According to DFT (r2SCAN), MnPtZn2 (Pmmn, orthorhombic) has a Mn-3d N(E_F) per eV per Mn atom of 0.31, a Pt-5d N(E_F) per eV per Pt atom of 0.17 and a Zn-3d N(E_F) per eV per Zn atom of 0.007.

According to DFT (r2SCAN), Mg3Pd2As2 (Pbcm, orthorhombic) has a Pd-4d N(E_F) per eV per Pd atom of 0.14, an As-4s N(E_F) per eV per As atom of 0.015 and an As-4p N(E_F) per eV per As atom of 0.24.